Computed values

Task: estimate the HSE12s result for Na<sub>2</sub>MgZrSeS<sub>3</sub> (space group #6).
Answer: theoretical band gap 1.79 eV